Computed values

We ran optPBE-vdW on NbS2 (niobium disulfide) (space group Pa-3, #205) and found that its density of states within about 0.4 eV of the Fermi level is 1.030 states/eV per atom and its energy relative to the P63/mmc structure is 389.9 meV/atom. We ran PBEsol on ordered PbZr0.5Hf0.5O3 (space group P4mm, #99) and found that its hole mass (harmonic mean over directions) is 0.568 m_e. We ran r2SCAN on AlNb2 (space group I4/mmm, #139) (at the lattice parameters of Nb2In) and found that its elastic constant C13 is 57.00 GPa, its elastic constant C33 is 131.4 GPa, its elastic constant C44 is 64.13 GPa, its Poisson's ratio (Hill average) is 0.281, its longitudinal speed of sound in a polycrystal is 5.132 km/s and its transverse speed of sound in a polycrystal is 2.830 km/s. When RhCuAl (space group Fmmm) is calculated with PBEsol, the energy of formation is -0.27 eV per atom. When MnCd3S2Se2 (space group R-3m, #166) is calculated with r2SCAN (remark: doubtful), the density of states within about 0.2 eV of the Fermi level is 0.091 states/eV per atom. We ran OFR2 on SnZnSe (space group P3m1, #156) and found that its energy of formation is -0.20 eV per atom. We ran r2SCAN on AlFe4VSi2 (space group R3m, #160) (-2.4% [0001] uniaxial strain) and found that its density of states within about 0.4 eV of the Fermi level is 0.409 states/eV per atom, its energy relative to the unstrained cell is 8.117 meV/atom and its uniaxial stress, positive in tension is -10.36 GPa. When Mn4ScLuC4 (space group F222, #22) (biaxial ε∥ = +1.2%, (001) plane) is calculated with PET-MAD-S 1.6 (machine-learned potential), the energy relative to the unstrained cell is 2.952 meV/atom and the mean in-plane stress, positive in tension is 3.724 GPa. When GaSnAgF6 (space group P3, #143) (biaxial ε∥ = -1.5%, (0001) plane) is calculated with r2SCAN+rVV10, the strain normal to the (0001) plane is 1.350 %. We ran r2SCAN+D3(BJ) on Zr2NbTe3SSe2 (space group Cm, #8) and found that its computed band gap is 0.00 eV. When MnFe3PdPt5 (space group Pmm2) is calculated with PBEsol (remark: not the ground state), the longitudinal speed of sound in a polycrystal is 4.640 km/s, the transverse speed of sound in a polycrystal is 2.410 km/s and the elastic Debye temperature is 333.9 K. We ran r2SCAN+D3(BJ) on ordered Hf0.25Zr0.75Se1.5Te0.5 (space group P3m1, #156) (at a pressure of 1.5 GPa) and found that its density of states within about 0.4 eV of the Fermi level is 0.188 states/eV per atom.